First-principles data

With PBE, we obtain for orthorhombic Na4 Sb3 Sn1 (Pmm2) (wavelength: 633, thickness: 10) a minimum plasma frequency over polarization directions of 1.98 eV, an optical transmission window width above the lowest-energy plasmon of 0.40 eV, a reflectance R at λ = 633 nm of 58 %, a −ε_1/ε_2 at 633 nm of 0.88, a CIELAB lightness of 80 and a CIE a* of -4.
With r2SCAN, we obtain for tetragonal Cs2 O7 Ti3 (P-421m) a theoretical direct band gap of 4.35 eV.
Calculations on Sc6Rh30Ge19 (P-3) with r2SCAN yield a formation energy per atom of -0.7 eV per atom.
With r2SCAN, we obtain for Rb2Zn2AsP (P-6m2) a density of 4.14 g/cm3, an energy relative to the most stable decomposition products of 7 meV/atom and a cohesive energy per atom of 2.34 eV per atom.
Measurements on AlI3 (P21/c) find a density of 3.98 g/cm³ (288 to 298 K) and a cohesive energy of 2.27 eV per atom (298 K). Calculations on AlI3 (P21/c) with r2SCAN+rVV10 yield a density of 4.14 g/cm3, an energy relative to the most stable decomposition products of -203 meV/atom and a cohesive energy per atom of 2.76 eV per atom.
With r2SCAN+rVV10, we obtain for trigonal Al2 O6 Te1 (P312) a formation energy per atom of -2.3 eV per atom.
Calculations on monoclinic Na1 O6 Sc1 Ti2 (Pc) with r2SCAN yield a theoretical direct band gap of 3.16 eV.
When BaSn(PO4)2 (C2/m) is measured, the density is 4.369 g/cm³ (single crystal, 298 K, X-ray density, single-crystal X-ray diffraction). Calculations on alpha-BaSn(PO4)2 with r2SCAN+rVV10 yield a density of 4.44 g/cm3, an energy relative to the most stable decomposition products of -32 meV/atom and a cohesive energy per atom of 5.61 eV per atom.